Computed values

We ran hybrid DFT (HSE06) on the point defect C_i in Ge (in the lowest-lying minimum on its diffusion path) (remark: the same calculation in r2SCAN missed its lab check) and found that its relaxation volume (charge 0) is 12.5 Å³.
We ran hybrid DFT (HSE06) on Al on Ti's site next to N on O's site in anatase TiO2 [I41/amd] (in its lowest form at each charge) (remark: the pair may not be bound; not checked against measurements) and found that its relaxation volume (charge -2, Fermi level at the valence band top) is -0.6 Å³, its relaxation volume (charge -2, Fermi level at the conduction band bottom) is -0.2 Å³, its slope of the formation energy with tensile biaxial strain in the (001) plane (charge -2, Fermi level at the valence band top) is -126 meV/%, its slope of the formation energy with tensile strain under uniaxial stress along [100] (charge -2, Fermi level at the valence band top, minimum over orientations) is -71 meV/% and its slope of the formation energy with tensile strain under uniaxial stress along [100] (charge -2, Fermi level at the valence band top, maximum over orientations) is -29 meV/%.
We ran RPBE on the point defect Zr_Mo in Mo (remark: the same calculation in PBEsol missed its lab check) and found that its relaxation volume is 5.0 Å³, its slope of the formation energy with tensile biaxial strain in the (110) plane is -86 meV/% and its slope of the formation energy with tensile strain under uniaxial stress along [100] is -38 meV/%.
We ran DD-r²SCAN on Bi on Zn's site in wurtzite ZnO [P63mc] (in its lowest form at each charge) (remark: not checked against measurements) and found that its relaxation volume (charge +2, Fermi level at the valence band top) is 16.7 Å³, its relaxation volume (charge +2, Fermi level at the conduction band bottom) is 21.7 Å³, its slope of the formation energy with tensile biaxial strain in the (001) plane (charge +2, Fermi level at the valence band top) is -216 meV/% and its slope of the formation energy with tensile strain under uniaxial stress along [100] (charge +2, Fermi level at the valence band top) is -59 meV/%.
We ran DD-r²SCAN on the point defect N_O in HfZrO4 [Pc] (ordered phase of the alloy, minimum-energy defect configuration at each q) (remark: not checked against measurements) and found that its relaxation volume (charge +1, Fermi level at the valence band top) is 4.8 Å³, its relaxation volume (charge +1, Fermi level at the conduction band bottom) is 6.9 Å³, its slope of the formation energy with tensile biaxial strain in the (001) plane (charge +1, Fermi level at the valence band top) is -49 meV/% and its slope of the formation energy with tensile strain under uniaxial stress along [100] (charge +1, Fermi level at the valence band top) is 24 meV/%.
When Tl on Al's site at the intrinsic stacking fault on (111) in AlN [F-43m] (charge 0) is calculated with r²SCAN (VASP), the relaxation volume (far from the fault) is 11.1 Å³.
We ran hybrid DFT (HSE06) on interstitial O next to interstitial O in hexagonal La2O3 [P-3m1] (in its lowest form at each charge) (remark: not checked against measurements) and found that its relaxation volume (charge -4, Fermi level at the valence band top) is 33.1 Å³, its relaxation volume (charge -4, Fermi level at the conduction band bottom) is 29.8 Å³, its slope of the formation energy with tensile biaxial strain in the (001) plane (charge -4, Fermi level at the valence band top) is -334 meV/%, its slope of the formation energy with tensile strain under uniaxial stress along [100] (charge -4, Fermi level at the valence band top, minimum over orientations) is -92 meV/% and its slope of the formation energy with tensile strain under uniaxial stress along [100] (charge -4, Fermi level at the valence band top, maximum over orientations) is 15 meV/%.
We ran DFT (r2SCAN) on As on Si's site next to interstitial H in α-quartz SiO2 [P3221] (in its lowest form at each charge) (remark: not checked against measurements) and found that its relaxation volume (charge 0) is 26.1 Å³, its slope of the formation energy with tensile biaxial strain in the (001) plane (charge 0) is -125 meV/%, its slope of the formation energy with tensile strain under uniaxial stress along [100] (charge 0, minimum over orientations) is -70 meV/% and its slope of the formation energy with tensile strain under uniaxial stress along [100] (charge 0, maximum over orientations) is -22 meV/%.
We ran hybrid DFT (HSE06) on Pb on Ga's site in β-Ga2O3 [C2/m] (in its lowest form at each charge) (remark: not checked against measurements) and found that its relaxation volume (charge -1, Fermi level at the valence band top) is 20.0 Å³, its relaxation volume (charge -1, Fermi level at the conduction band bottom) is 12.5 Å³, its slope of the formation energy with tensile biaxial strain in the (001) plane (charge -1, Fermi level at the valence band top) is -355 meV/% and its slope of the formation energy with tensile strain under uniaxial stress along [100] (charge -1, Fermi level at the valence band top) is -73 meV/%.
When the point defect Li_i in InP (in the lowest-lying minimum on its diffusion path) is calculated with DFT (r2SCAN) (remark: this method missed its lab check), the relaxation volume (charge +1, Fermi level at the valence band top) is 8.5 Å³ and the relaxation volume (charge +1, Fermi level at the conduction band bottom) is 22.1 Å³.
When the point defect C_i in 4H-SiC (ground-state configuration in each charge state) is calculated with hybrid DFT (HSE06) (remark: not checked against measurements), the relaxation volume (charge +2, Fermi level at the valence band top) is 11.1 Å³, the relaxation volume (charge +2, Fermi level at the conduction band bottom) is 11.8 Å³, the slope of the formation energy with tensile biaxial strain in the (001) plane (charge +2, Fermi level at the valence band top) is -375 meV/%, the slope of the formation energy with tensile strain under uniaxial stress along [100] (charge +2, Fermi level at the valence band top, minimum over orientations) is -172 meV/% and the slope of the formation energy with tensile strain under uniaxial stress along [100] (charge +2, Fermi level at the valence band top, maximum over orientations) is -101 meV/%.
When the point defect Re_Al in B2 RuAl is calculated with RPBE (remark: not checked against measurements), the relaxation volume is 2.0 Å³, the slope of the formation energy with tensile biaxial strain in the (001) plane is -26 meV/% and the slope of the formation energy with tensile strain under uniaxial stress along [100] is -9 meV/%.
When the point defect Li_Ti in C54 TiSi2 [Fddd] is calculated with DFT-PBEsol (remark: not checked against measurements), the relaxation volume is 0.5 Å³, the slope of the formation energy with tensile biaxial strain in the (001) plane is 26 meV/% and the slope of the formation energy with tensile strain under uniaxial stress along [100] is 30 meV/%.
We ran DFT (r2SCAN) on the point defect Ru_Al in alpha-Al2O3 [R-3c] (ground-state configuration in each charge state) (remark: not checked against measurements) and found that its relaxation volume (charge 0) is 6.6 Å³.
When a F_O-C_O pair in m-HfO2 (ground-state configuration in each charge state) is calculated with DD-r²SCAN (remark: not checked against measurements), the relaxation volume (charge -1, Fermi level at the valence band top) is 8.8 Å³, the relaxation volume (charge -1, Fermi level at the conduction band bottom) is 7.6 Å³, the slope of the formation energy with tensile biaxial strain in the (001) plane (charge -1, Fermi level at the valence band top) is -119 meV/% and the slope of the formation energy with tensile strain under uniaxial stress along [100] (charge -1, Fermi level at the valence band top) is -113 meV/%.
We ran DFT (r2SCAN) on Tc on In's site in bixbyite In2O3 [Ia-3] (in its lowest form at each charge) (remark: not checked against measurements) and found that its relaxation volume (charge +2, Fermi level at the valence band top) is -3.3 Å³ and its relaxation volume (charge +2, Fermi level at the conduction band bottom) is 7.5 Å³.